Simulation summary

crystal & symmetry & case & functional & net spin moment [μ_B/atom] \\
\hline
HFeOSe & Pm & -3% biaxial strain in the (010) plane & r2SCAN & 0.05 \\
PdNiCo6 & Pm & - & HSE06 & 1.55 \\
CdCoFe14 & Cmmm & -1.2% biaxial strain in the (001) plane & PBEsol & 2.08 \\
AlNi5 & Cmmm & - & rVV10 & 0.24 \\